Calculations on a rearranged form of fluorinated α-Al2O3(1-102), with terminal F and bridging F, after adsorbing 6.6 HF per nm² (cell area 1.22 nm²) with r2SCAN+rVV10 (remark: a rebuilt layer, which a real surface needn't reach) yield a mean q_Bader(F) before modification, lifted surface F bonded to 1 added H atoms of -0.89 e, an average Bader charge after modification on lifted surface F bonded to 1 added H of -0.81 e, an average pre-modification F–Al bond distance over the unbroken backbonds of lifted surface F coordinated to 1 added H of 1.843 angstrom and an average length of the intact F–Al back bonds after surface modification (lifted surface F bonded to 1 added H) of 1.786 angstrom.
With r2SCAN+rVV10, we obtain for a restructured bare (001) surface of monoclinic ZrO₂ following uptake of 11.2 HF per nm² (cell area 1.07 nm²) (remark: a rebuilt layer, which a real surface needn't reach) a mean Bader charge before modification of surface O bonded to 1 H of the added atoms of -1.23 e, an avg. Bader partial charge, surface O carrying 1 added H, after modification of -1.24 e, a pre-modification average O–Zr back-bond distance (bonds that remain unbroken) at surface O sites that bind 1 added H of 1.967 angstrom and an average length of the unbroken O–Zr back bonds after surface modification, for surface O atoms with 1 added H attached of 2.089 angstrom.
Calculations on the (112̄0) face of 4H-SiC, initially bare, after uptake of 18.6 H per square nanometre (cell area 1.07 nm²) with r2SCAN+rVV10 (remark: a rebuilt layer, which a real surface needn't reach) yield a mean q_Bader(Si) before modification, lifted surface Si bonded to 3 added H atoms of 2.74 e and an average Bader charge after modification on lifted surface Si bonded to 3 added H of 1.93 e.
Calculations on initially bare Mo(211), after adsorbing 6.2 S per nm² (0.97 nm² cell) with r2SCAN+rVV10 (remark: r2SCAN+rVV10's magnetism here may be an artefact) yield a mean Bader charge before modification of surface Mo bonded to 1 S of the added atoms of -0.03 e, an avg. Bader partial charge, surface Mo carrying 1 added S, after modification of 0.28 e, an average backbond length to Mo before the modification for surface Mo bound to 1 of the added S (intact backbonds only) of 2.685 angstrom and a final mean length of surviving Mo–Mo back bonds at surface Mo coordinated by 1 added S of 2.697 angstrom.
With r2SCAN+rVV10, we obtain for 6.2 S-for-O substitutions per nm² on initially bare bixbyite Y₂O₃(111) (cell area 1.94 nm²) (remark: a rebuilt layer, which a real surface needn't reach) a mean Bader charge before modification of surface Y bonded to 1 S of the added atoms of 2.19 e, an avg. Bader partial charge, surface Y carrying 1 added S, after modification of 2.15 e, a pre-modification average Y–O back-bond distance (bonds that remain unbroken) at surface Y sites that bind 1 added S of 2.266 angstrom and an average length of the unbroken Y–O back bonds after surface modification, for surface Y atoms with 1 added S attached of 2.244 angstrom.
Calculations on the AlN(0001) surface precovered with 3/4 ML OH and 1/4 ML H₂O atop Al, with 4.0 HCl per nm² then adsorbed (cell area 1.00 nm²) with r2SCAN+rVV10 (remark: a rebuilt layer, which a real surface needn't reach; the polar slab has an unscreened field; the starting surface has a lower form) yield a mean Bader charge before modification of surface Al bonded to 1 Cl of the added atoms of 2.52 e, an avg. Bader partial charge, surface Al carrying 1 added Cl, after modification of 2.49 e, a pre-modification average Al–N back-bond distance (bonds that remain unbroken) at surface Al sites that bind 1 added Cl of 1.895 angstrom and an average length of the unbroken Al–N back bonds after surface modification, for surface Al atoms with 1 added Cl attached of 1.871 angstrom.
Calculations on the rearranged F,NH-containing a-Si₃N₄ surface after adsorption of 3.4 HF molecules per nm² (cell area 1.16 nm²) with r2SCAN+rVV10 (remark: a rebuilt layer, which a real surface needn't reach; one patch of a glass that a learned potential made) yield a mean Bader charge before modification of surface Si bonded to 1 F of the added atoms of 3.22 e, an avg. Bader partial charge, surface Si carrying 1 added F, after modification of 3.27 e, a pre-modification average Si–N back-bond distance (bonds that remain unbroken) at surface Si sites that bind 1 added F of 1.718 angstrom and an average length of the unbroken Si–N back bonds after surface modification, for surface Si atoms with 1 added F attached of 1.720 angstrom.
Calculations on fluorinated MgO(111) with a bridging-F density of 13.1 nm⁻² and a HF coverage of 8.7 nm⁻² (cell area 0.92 nm²) with r2SCAN+rVV10 (remark: a rebuilt layer, which a real surface needn't reach) yield a mean q_Bader(Mg) before modification, lifted surface Mg bonded to 1 added F atoms of 1.76 e, an average Bader charge after modification on lifted surface Mg bonded to 1 added F of 1.78 e, a mean length of the intact back bonds to F, O before the modification (lifted surface Mg bonded to 1 F of the added atoms) of 2.009 Å and a mean length of the intact back bonds to F, O after the modification (lifted surface Mg bonded to 1 F of the added atoms) of 2.027 Å.